According to DFT-PBEsol, the band of the C-H stretch of CH bonded to two C and O (2 modes per cell) at the reacting site after the step O-SiMe3* + [AlMe2(OiPr)]2 → O-Al2Me3(OiPr)2* + SiMe4 (earlier: SiMe3(NMe2) binds at O-H and loses NMe2 as HNMe2) on (101)-oriented alpha-cristobalite SiO2 with 4.9 Q3 Si-OH surface sites per nm² (1.6 nm² supercell) (remark: not checked against measurements; the product may have lower forms) has a surface-normal component of the infrared intensity per cell of 7.3 km/mol.
At the r2SCAN+rVV10 level, the band of the bend of SiH bonded to three Si (4 modes per cell) at the reacting site before the step O-H* + O-MoO2Cl* → (O)2MoO2* + HCl (earlier: MoO2Cl2 binds at O-H and loses Cl as HCl) on Si(100)-(2×1) surface made up of H–Si–Si–OH dimers with all OH groups on one side of the row (1.2 nm² supercell) (remark: not checked against measurements) shows a surface-normal component of the infrared intensity per cell of 0.6 km/mol.